First-principles data

Compound	Symmetry	System	Method	Remark	Workfunction [eV]
PbSnSe2Te	R3m	nanosheet, 2L	rVV10	doubtful	5.90